Task: estimate the r2SCAN+rVV10 shifted to the HSE06 gap result for C12H15NO4 (space group P-1).
Answer: theoretical absorption onset relative to the band gap 0.23 eV, E_onset (direct absorption, α = 10/μm) 2.63 eV, direct-transition absorption coefficient α(589 nm) 0.00 per μm and theoretical maximum power conversion efficiency of a 0.5 μm thick solar cell from direct absorption 6.3 %

Task: estimate the r2SCAN result for Sn2Au9Ba3 (space group Immm).
Answer: ρλ product along the least favorable axis 31.1 ×10⁻¹⁶ Ω m²